DFT results

The (1 0 -1) surface plane of La3Sb3N (C2/m, #12) was studied in r2SCAN+rVV10, where its workfunction equals 3.39 eV.